{"compound": "SnAuCu", "space_group": "I4/mmm, no. 139", "method": "PBEsol with spin–orbit coupling", "T_c using a Morel–Anderson pseudopotential μ* of 0.10 [K]": 0.62, "T_c using a Morel–Anderson pseudopotential μ* of 0.16 [K]": 0.14}
{"compound": "Pd6Sr2As3", "space_group": "P-62m, no. 189", "method": "DFT-r2SCAN", "T_c using a Morel–Anderson pseudopotential μ* of 0.10 [K]": 0.00, "T_c using a Morel–Anderson pseudopotential μ* of 0.16 [K]": 0.00}
{"compound": "Al2BaGe2", "space_group": "I4/mmm, no. 139", "method": "DFT-r2SCAN", "T_c using a Morel–Anderson pseudopotential μ* of 0.10 [K]": 0.22, "T_c using a Morel–Anderson pseudopotential μ* of 0.16 [K]": 0.00}
{"compound": "Ti6CN5", "space_group": "C2/m, no. 12", "method": "DFT-r2SCAN", "T_c using a Morel–Anderson pseudopotential μ* of 0.10 [K]": 5.6, "T_c using a Morel–Anderson pseudopotential μ* of 0.16 [K]": 1.8}
{"compound": "IrGe", "space_group": "Pnma, no. 62", "method": "PBEsol with spin–orbit coupling", "T_c using a Morel–Anderson pseudopotential μ* of 0.10 [K]": 4.5, "T_c using a Morel–Anderson pseudopotential μ* of 0.16 [K]": 2.6}
{"compound": "YPd2Si2", "space_group": "I4/mmm", "method": "DFT-r2SCAN", "T_c using a Morel–Anderson pseudopotential μ* of 0.10 [K]": 0.50, "T_c using a Morel–Anderson pseudopotential μ* of 0.16 [K]": 0.00}
{"compound": "Heusler InAg2Y", "method": "DFT-r2SCAN", "T_c using a Morel–Anderson pseudopotential μ* of 0.10 [K]": 0.29, "T_c using a Morel–Anderson pseudopotential μ* of 0.16 [K]": 0.00}
{"compound": "WSi", "space_group": "P4/nmm, no. 129", "method": "PBEsol with spin–orbit coupling", "T_c using a Morel–Anderson pseudopotential μ* of 0.10 [K]": 0.00, "T_c using a Morel–Anderson pseudopotential μ* of 0.16 [K]": 0.00}
{"compound": "GaRh4La2Ge3", "space_group": "P-4m2, no. 115", "method": "DFT-r2SCAN", "T_c using a Morel–Anderson pseudopotential μ* of 0.10 [K]": 5.4, "T_c using a Morel–Anderson pseudopotential μ* of 0.16 [K]": 3.3}
{"compound": "SnAlHf4C2", "space_group": "P-6m2, no. 187", "method": "PBEsol with spin–orbit coupling", "T_c using a Morel–Anderson pseudopotential μ* of 0.10 [K]": 0.00, "T_c using a Morel–Anderson pseudopotential μ* of 0.16 [K]": 0.00}
{"compound": "Sr7Bi3O2", "space_group": "I4/mmm", "method": "PBEsol with spin–orbit coupling", "T_c using a Morel–Anderson pseudopotential μ* of 0.10 [K]": 0.00, "T_c using a Morel–Anderson pseudopotential μ* of 0.16 [K]": 0.00}
{"compound": "Zr9O2N4", "space_group": "P-3c1, no. 165", "method": "DFT-r2SCAN", "T_c using a Morel–Anderson pseudopotential μ* of 0.10 [K]": 1.5, "T_c using a Morel–Anderson pseudopotential μ* of 0.16 [K]": 0.27}
{"compound": "PdP3", "space_group": "Im-3, no. 204", "method": "DFT-r2SCAN", "T_c using a Morel–Anderson pseudopotential μ* of 0.10 [K]": 9.0, "T_c using a Morel–Anderson pseudopotential μ* of 0.16 [K]": 4.2}
{"compound": "β-LiSn", "space_group": "I41/amd", "method": "DFT-r2SCAN", "T_c using a Morel–Anderson pseudopotential μ* of 0.10 [K]": 0.87, "T_c using a Morel–Anderson pseudopotential μ* of 0.16 [K]": 0.19}
{"compound": "L21 InHfAu2", "method": "PBEsol with spin–orbit coupling", "T_c using a Morel–Anderson pseudopotential μ* of 0.10 [K]": 0.85, "T_c using a Morel–Anderson pseudopotential μ* of 0.16 [K]": 0.26}
{"compound": "CoSbTe", "space_group": "Pmn2_1, no. 31", "method": "DFT-r2SCAN", "T_c using a Morel–Anderson pseudopotential μ* of 0.10 [K]": 0.00, "T_c using a Morel–Anderson pseudopotential μ* of 0.16 [K]": 0.00}